Calculated properties

Compound; Case; Theory; Remark; Energy to dissolve Al from α-alumina, with the displaced host cations forming monoclinic ZrO2 [eV per Al]
slab model of the tetragonal ZrO2 (101) surface (P42/nmc, free-standing, 6 cation layers); indexed on a 3.6 × 3.6 × 5.2 Å cell, with 2 H2O taken up on each face, doped with 2 Al for Zr and 1 O vacancy per 45 Å² cell, dopants in the outermost cation layer; one-shot HSE06 on r2SCAN+rVV10 orbitals and geometries; "not checked against measurements; includes a lasting rearrangement of the host"; 0.195